Simulation summary

Task: estimate the rev-vdW-DF2 result for cleavage of hydrogen from surface-bound CH₃C(CH₂)CH₃, with CH₃C(CH₂)CH₂ and H both staying adsorbed, on Mo₃Si(110) terminated by silicon (remark: this method missed its lab check).
Answer: activation barrier relative to the adsorbed reactant 0.55 eV and apparent activation energy relative to the gas-phase reactant -0.05 eV